Simulation summary

Q: What does one-shot HSE06 on r²SCAN+rVV10 orbitals and geometries give for a free-standing (110) film of 8 cation layers cut from monoclinic (P21/c) Hf0.5Zr0.5O2 (Hf and Zr in alternate planes, 1×2 cell, bare) (remark: not checked against measurements)?
A: The surface formation energy (mean of both faces) is 1.44 J/m^2, the total energy relative to the bulk m-phase (P21/c) is 429.7 meV per cation and the parent-crystal ΔE vs. bulk monoclinic (P21/c) is 0.1 meV per cation.

Q: What does LDA on r²SCAN+rVV10 geometries give for a substrate-free ZrO2 film 4 cation layers thick, cut parallel to the (111) plane of the cubic Fm-3m crystal (both faces clean, not allowed to lower its symmetry) (remark: not checked against measurements; keeps its phase only while its symmetry is held)?
A: The surface formation energy (mean of both faces) is 1.27 J/m^2, the total energy relative to the bulk m-phase (P21/c) is 537.0 meV per cation and the abs(E_vac(top face) − E_vac(bottom face)) is 0.00 eV.

Task: estimate the PBEsol on r²SCAN+rVV10 geometries result for a free-standing (001) film of 12 cation layers cut from polar orthorhombic (Pca21) HfO2 (polar axis c, with 1 × (OH⁻ added on the positive face and H⁺ added on the negative face) per 26 Å² cell) (remark: not checked against measurements).
Answer: surface formation energy (mean of both faces, relative to the crystal and free H2O at 0 K) 1.27 J/m^2, energy above the monoclinic bulk (space group P21/c), with H2O referenced to the free molecule at 0 K 233.4 meV per cation and parent-crystal ΔE vs. bulk monoclinic (P21/c) 60.0 meV per cation